1. γ-Y2Si2O7 in P21/c: r2SCAN meta-GGA r2SCAN band gap before spin-orbit correction 5.62 eV